Compound  Case  Functional  Result
defect chalcopyrite zinc gallium selenide(102) surface  atoms: as cut  HSE06, as a correction to r2SCAN+rVV10  ionisation energy by HSE06 5.90 eV; electron affinity by HSE06 3.35 eV
β-sodium gallate(100) surface  -  HSE06, as a correction to r2SCAN+rVV10  ionisation energy by HSE06 7.19 eV; electron affinity by HSE06 at the most stable face 2.50 eV